Q: What does PBE+U give for EuRe₆Fe₆ (space group Immm)?
A: The V/N is 15.0 Å^3/atom.

Task: estimate the PBE+D3(BJ) result for GeSc₂Se₂Te₂ (space group R3̄m) (P = 3 GPa).
Answer: V/N 24.8 Å^3/atom